First-principles data

| compound | symmetry | case | theory | result | measured |
|---|---|---|---|---|---|
| FeAl6 | Cmcm | Ni substituting for Fe, 1 in 4 | DFT-PBEsol | ΔE_sub 0.45 eV | - |
| MgCd₅ZnTe₇ | R3m | substitutional S on the Te site (site 5 of 7), 1 in 21 | DFT-r2SCAN | a 4.557 Å; unit cell dimension c 78.26 Å; ⟨d⟩ from the doped site to its 4 NNs 2.568 Å; relative change in mean atomic volume -1.622 % | - |
| ordered MgBr₀.₅I₁.₅ | Pm | - | r2SCAN+rVV10 | hole effective mass (harmonic mean over directions) 0.708 m₀ | - |
| Al₂SbBi(110) slab | I-42d | 13.3 Å film | SevenNet-l3i5 (machine-learned potential) | γ_surf 0.38 J/m² | - |
| Zr₄Ta₂C₅(010) slab | C2/m | 9.7 Å film | DFT-HSE06 | workfunction 3.12 eV | - |
| In₄AlP₃Sb₂(100) slab | I-4m2 | 6.4 Å film | DFT-HSE06 | average distance from each atom to its closest neighbor 2.590 Å; height difference between the highest and lowest nuclei in the film 5.106 Å; minimum distance between any two atoms 2.541 Å | - |
| LaNiAs₂ | P4/nmm | - | HSE12 | calculated energy gap 0.00 eV | - |
| rock-salt lead telluride | - | substitutional Lu on the Pb site, 1 in 16 | DFT-PBEsol | calculated max. energy gap near EF 0.776 eV; calculated HOMO-LUMO energy gap ΔEHL 0.000 eV | undoped PbTe (cubic, Fm-3m): band gap 0.31 eV (298 K) |